{"compound": "H-terminated Si(001)-(2×1) under +3.0% in-plane strain", "system": "reaction H* + H* → H2(g) (recombinative desorption) at the two atoms of one dimer (Si-H and Si-H), 2.51 nm² surface cell", "method": "transition-state theory on r²SCAN+rVV10", "remark": "this method missed its lab check on barriers", "log10 of k in 1/s for the activated step at a temperature of 400 °C": -6.1, "log10 of k in 1/s for the activated step at a temperature of 600 °C": -1.6, "log10 of k in 1/s for the activated step at a temperature of 800 °C": 1.2, "log10 of k in 1/s for the activated step at a temperature of 1000 °C": 3.2}
{"compound": "reaction Rh(Cp)* → Rh* + (Cp)* on Si-terminated MnP-type RhSi(011) (axes b < a < c)", "method": "optB88-vdW//rev-vdW-DF2", "remark": "this method puts whole depositions too far uphill", "energy change of the surface reaction, each species adsorbed on its own [eV]": 1.15}
{"compound": "clean AlN(101̄0)", "system": "surface Al atom (bonded to 3 N, and to O of the adsorbate; 0.1 Å above the adsorbate-free surface's top heavy atom) beside reacted MoO2Cl2 (split into ClMoO2 (on Al and N) and Cl (on Al)), adsorbed at an areal density of 1.08/nm²", "method": "r²SCAN ΔSCF on r²SCAN+rVV10 geometries", "remark": "its lab check passed, but had no case like this; its calibration, in a metal, may not carry over; other products may be lower", "aluminum 2p3/2 ionisation energy referred to the adsorbate-free surface's vacuum level after calibration against a single measured line [eV]": 78.34}
{"compound": "extra K atom in H-free amorphous silicon oxycarbide with 9% C", "system": "EF − E_VBM = Eg/2", "method": "r²SCAN", "remark": "not checked against measurements; the glass is a bond-switching model", "stable charge state q [e]": 1}
{"compound": "zinc-blende GaAs", "system": "O_As center, charge 0, spin 1/2, about C3v symmetry, nucleus: As with 4 Ga at 2.45 to 2.46 Å, 10.08 Å from the atom with the most spin, mean of 3 alike", "method": "HSE06", "remark": "this charge is never the stable one; the sign means little, as η is near 1", "⁷⁵As NQCC [MHz]": -2.12, "ηQ": 0.93}
{"compound": "interstitially dissolved oxygen at the asymmetric 77° boundary between (9 5̄ 4̄ 3̄) and (3̄ 8 5̄ 7̄) facing planes in hcp ruthenium", "system": "site ranked 22 of 116 by stability with a machine-learned interatomic potential (1 = most stable), 1.09 solute atoms/nm²", "method": "r²SCAN + Landauer transport", "remark": "this method missed its lab check on pure metals' clean boundaries", "increase in resistance-area product over the clean boundary [fΩ m²]": 0.062, "specific resistance [fΩ m²]": 0.766, "average probability that an electron coming from the (9 5̄ 4̄ 3̄) grain is reflected [%]": 53.2, "average probability that an electron coming from the (3̄ 8 5̄ 7̄) grain is reflected [%]": 56.7, "specific Landauer conductance (per unit area) [×10¹⁵ S/m²]": 0.7174}
{"compound": "3R-MoS2", "space_group": "R3m", "system": "Na on Mo's site", "method": "DD-RSH-CAM", "zero-phonon line for hole capture in charge state -2 [eV]": 0.76, "Franck-Condon shift dFC for capture of a hole by a center of charge -2 [eV]": 0.03, "emission peak energy for radiative hole capture in charge state -2 [eV]": 0.73, "FWHM at 300 K of the luminescence from hole capture by a centre of charge -2 [eV]": 0.10}
{"compound": "Si2ON2", "space_group": "Cmc21", "system": "interstitial Ta", "method": "DD-RSH-CAM", "nearest-neighbor Ta-O distance (charge state -2) [Å]": 1.88, "nearest-neighbor Ta-N distance (charge state -3) [Å]": 2.24, "nearest-neighbor Ta-N distance (charge state -5) [Å]": 2.20}